At the RPBE level, Ge at the (21-31) twin interface of hcp Ru (one solute atom per 0.93 nm²) (remark: the same calculation in r2SCAN missed its lab check) shows a segregation energy from a substitutional site in bulk Ru (negative if bound) (most stable site) of -0.98 eV.